Computed values

Within r²SCAN, CsPt9AgSiSb2 [Amm2] is found to have a bulk modulus K of 81 GPa.